Computed values

CaBi2O4 (C2/m) / HSE06 hybrid DFT / calculated bandgap energy: 3.96 eV
UCr2Al20 (Fd-3m) / r2SCAN meta-GGA / net transport spin polarization along the majority-spin direction: -17 % / ħω_p (minimum over directions): 2.76 eV / intraband plasma frequency maximised over crystal directions: 2.76 eV / ρλ: 23.3 10⁻¹⁶ Ω m² / resistivity times electron mean free path along the axis where the product is smallest: 23.3 10⁻¹⁶ Ω m² / ρλ along the worst axis: 23.3 10⁻¹⁶ Ω m²
KGdCuO3 (C2/m), element: Cu / PBEsol+U+V (U and V by linear response) / maximum atomic moment m_max within PBEsol+U+V: 6.78 Bohr magnetons
Ti15NbN16 (Im-3m) / r2SCAN meta-GGA / formation energy per atom: -1.89 eV/atom
ZrCoBC (P4/nmm) / r2SCAN meta-GGA (remark: the magnetic order is undecided) / maximum atomic magnetic moment μ_max: 0.14 Bohr magnetons / magnetisation μ0M: 0.03 T / Fermi-level spin polarization magnitude: 29 % / energy of the lowest non-ferromagnetic order relative to the ferromagnetic state: 1 meV per magnetic atom
ScIn(AsO4)2 (C2/m), V_O^{×}, O-rich regime / HSE06 hybrid DFT / formation enthalpy: 2.27 eV
Cd5OS4 (I-4m2) / DD-RSH-CAM with spin-orbit coupling / calculated bandgap energy: 2.30 eV
orthorhombic Zr3N4, Cu_i / r2SCAN meta-GGA (remark: may include the filling of a band) / binding energy Eb of one inserted Cu atom: -2.58 eV
monoclinic Cu2GeS3 (Cc), neutral Cu vacancy, Cu-rich / r2SCAN meta-GGA / formation enthalpy: 0.45 eV
ZrCo4Al (F-43m), (211) slab / r2SCAN meta-GGA / specific surface energy: 2.30 J m⁻²
SrNiSn3 (I4mm) / r2SCAN meta-GGA / formation energy per atom: -0.44 eV/atom
MnZnGe (P4/nmm), (001) slab / r2SCAN meta-GGA / specific surface energy: 0.92 J m⁻²
Th2Rh6H (Fm-3m) / r2SCAN meta-GGA / bulk modulus: 187 GPa
Mg3HgS4 (I-42m) / HSE06 hybrid DFT / calculated direct band gap: 3.17 eV / calculated E_gap with SO coupling: 3.15 eV / calculated density: 3.56 g/cm³ / energy relative to competing phases: 16 meV/atom
scheelite-type LaAsO4 / r²SCAN+rVV10 / formation energy per atom: -2.66 eV/atom [measured: LaAsO4 (P21/c): formation enthalpy = -1556.9 kJ/mol (298 K)]
rhombohedral LaFeO3 (R-3c), (10-14) slab / r²SCAN+U / E_ads(H) on an anion: -0.75 eV
NaInTe2 (R-3m) / HSE06 hybrid DFT / calculated direct band gap: 0.87 eV / calculated E_gap with SO coupling: 0.34 eV
Nd2Au5Zn5 (Pmmm), (120) slab / r2SCAN meta-GGA / specific surface energy: 1.09 J m⁻²
Ta2GeC (P6_3/mmc), (20-21) slab / r2SCAN meta-GGA / specific surface energy: 2.15 J m⁻²
B1 TiC / DFT-LDA / formation energy per atom: -0.93 eV/atom [measured: formation enthalpy = -43.85 kcal/mol, or -0.9508 eV/atom (298 K)]
TaZn2Al (P4/mmm), (221) surface / r2SCAN meta-GGA / work function: 4.42 eV
BaYCuS3 (Cmcm), V_S / the study of a defect in HSE06 (with r²SCAN's lattice and size correction) / ionisation energy of the defect's deepest level with respect to the nearer band edge (HSE06): 0.91 eV
Sr8Cu3In4N5 (Immm) / r2SCAN meta-GGA / rigidity modulus: 29 GPa / modulus of elasticity: 74 GPa
CoMn2Ti2S8 (C2/m) / r2SCAN meta-GGA / calculated density: 3.79 g/cm³ / energy relative to competing phases: 60 meV/atom / energy of cohesion: 4.48 eV/atom / DOS at EF: 0.25 per eV per atom